Simulation summary

O1 Pd1 Y3 [No. 63] / DFT (r2SCAN) / interband contribution to ε2 at 3 eV: 5.8 / interband contribution to ε2 at 5 eV: 5.6
SrAu2Al2 [I4/mmm] / DFT (r2SCAN) / interband contribution to ε2 at 3 eV: 7.6 / interband contribution to ε2 at 5 eV: 4.7
Ca3 La1 Zn4 [No. 123] / DFT (r2SCAN) / interband contribution to ε2 at 3 eV: 5.7 / interband contribution to ε2 at 5 eV: 4.0
As1 Se1 Sn3 Te1 [No. 11] / r²SCAN+rVV10 / interband contribution to ε2 at 3 eV: 21 / interband contribution to ε2 at 5 eV: 7.0
Au2GaBi [C2/m] / DFT (r2SCAN) / interband contribution to ε2 at 3 eV: 9.1 / interband contribution to ε2 at 5 eV: 4.1
Ca1 Pd6 Y1 [No. 187] / DFT (r2SCAN) / interband contribution to ε2 at 3 eV: 17 / interband contribution to ε2 at 5 eV: 6.0
Ge1 Ir2 La1 [No. 141] / DFT (r2SCAN) / interband contribution to ε2 at 3 eV: 15 / interband contribution to ε2 at 5 eV: 9.5
Ag3 Pd1 [No. 59] / DFT (r2SCAN) / interband contribution to ε2 at 0.5 eV: 30 / interband contribution to ε2 at 0.75 eV: 8.0 / interband contribution to ε2 at 1 eV: 7.9 / interband contribution to ε2 at 1.25 eV: 4.5 / interband contribution to ε2 at 1.5 eV: 6.1 / interband contribution to ε2 at 2 eV: 8.8